When the IrCoGa2 (110) surface (P4/mmm, No. 123) (film 4.2 angstroms in thickness) is calculated with r2SCAN, the work function is 4.8 eV.
When a neutral Zn antisite on the Hg site in ordered Hg0.5Zn0.5Te (Pna21, No. 33) (32-atom supercell) is calculated with HSEsol, the theoretical widest gap near the Fermi level is 0.979 eV and the theoretical gap between filled and empty levels is 0.979 eV.
We ran HISS on the Al2NP (110) surface (Pmc21, No. 26) (film 6.0 angstroms in thickness) and found that its ionization potential is 6.3 eV.
We ran PBEsol on CoPd3Ni4 (I4/mmm, No. 139) (remark: without LO-TO splitting) and found that its top optical phonon is 266 cm⁻¹.
When the MgMnPd6 (100) surface (I4mm, No. 107) (film 9.7 angstroms in thickness) is calculated with r2SCAN, the theoretical band gap is 0.0 eV.
When the Zn2Sn2GeO8 (100) surface (C2/m, No. 12) (film 15.6 angstroms in thickness) is calculated with AM05, the electron affinity is 5.3 eV.
When Ge substituting for O (1-fold site) in tetragonal PbTiO3 (P4mm) (1 in 18) is calculated with r²SCAN+rVV10, the net spin moment of the cell is 2 μB and the largest spin moment on one atom is 0.484 μB.
We ran HSE06 on a neutral Rh antisite on the Ni site in LaNiRhSn2 (P4/nmm, No. 129) (30-atom supercell, elemental reference states) (remark: doubtful: it includes the strain energy of another functional's geometry) and found that its defect formation energy is -0.7 eV.
When the ScZrRuIr (110) surface (F-43m, No. 216) (film 4.5 angstroms in thickness) is calculated with optB88-vdW (remark: doubtful: it includes the strain energy of another functional's geometry), the surface energy is 2.0 J/m².
When a neutral Sn vacancy (site 1 of 3) in TiSn3S5Se3 (P1) (24-atom cell) is calculated with HSE06+D3(BJ) (remark: doubtful: the average over energy may be far from the value at the Fermi level itself, and can even change the other way), the density of states within about 0.4 eV of the Fermi level is 0.113 states/eV per atom.
When an atomically thin sheet of PbMnBr4 (P2/m, No. 10) (number of layers: 2) is calculated with PBEsol+DMFT, the largest lasting moment of a d shell in the paramagnet is 4.883 μB and the largest instantaneous moment of a d shell is 4.895 μB.
When a neutral S-site vacancy (site 1 of 8) in TiSn3S8 (P3m1, No. 156) (48-atom supercell, elemental reference states) is calculated with PET-OMat-S+D3(BJ) (machine-learned potential), the defect formation energy is 2.3 eV.
When Ni replacing Mn in tetragonal manganese mononitride (substitution level 1/16) is calculated with MACE-MPA-0 (machine-learned potential), the substitution energy is 1.6 eV.
When As substituting for Se in Zn4SeTe3 (P-43m) (1 in 4) is calculated with HSE06 (remark: doubtful), the substitution energy is 2.1 eV.
We ran r2SCAN on the ScRh6Ga5 (010) surface (Cmmm, No. 65) (film 12.8 angstroms in thickness) and found that its surface energy is 1.5 J/m².
When In substituting for Zn (site 3 of 3) in MgZn3Se3Te (R3m) (1 in 12) is calculated with PBEsol, the substitution energy is 1.4 eV.
When the Co5Pt6Cu (010) surface (Cmmm, No. 65) (film 11.4 angstroms in thickness) is calculated with PET-OMat-S (machine-learned potential), the surface energy is 2.2 J/m².
We ran MN15 on a neutral Si-site vacancy (site 1 of 3) in TiSi5C6 (R3, No. 146) (48-atom supercell) and found that its theoretical widest gap near the Fermi level is 3.105 eV, its theoretical gap between filled and empty levels is 3.105 eV, its net spin moment of the cell is 2 μB and its largest spin moment on one atom is 0.336 μB.
We ran HSE06 on Nb substituting for Ti (site 2 of 3) in SrPb2Ti3O9 (Pm) (1 in 6) and found that its theoretical widest gap near the Fermi level is 3.023 eV and its theoretical gap between filled and empty levels is 0.000 eV.
We ran r2SCAN on the ScMnGe (001) surface (P4/nmm, No. 129) (film 13.4 angstroms in thickness) and found that its density of states within about 0.2 eV of the Fermi level is 0.423 states/eV per atom, its spin polarisation near the Fermi level is -15.30 % and its largest spin moment on one atom is 2.494 μB.
When the Hf4GeC2Bi (11-20) surface (P-6m2, No. 187) (film 8.3 angstroms in thickness) is calculated with AM05, the density of states within about 0.2 eV of the Fermi level is 0.470 states/eV per atom.
We ran LDA on the ordered Hg0.8Zn0.2Se0.4Te0.6 (11-20) surface (R3m, No. 160) (film 6.6 angstroms in thickness) and found that its electron affinity is 4.3 eV.
When LaFeCN (P4/nmm, No. 129) is calculated with r2SCAN, the density of states within about 0.4 eV of the Fermi level is 0.392 states/eV per atom.
When Ti3CuPt2 (P4/mmm, No. 123) is calculated with PBEsol, the elastic constant C33 is 267.2 GPa, the elastic constant C44 is 108.8 GPa, the Poisson's ratio (Hill average) is 0.324, the longitudinal speed of sound in a polycrystal is 5.053 km/s, the transverse speed of sound in a polycrystal is 2.577 km/s and the elastic Debye temperature is 351.8 K.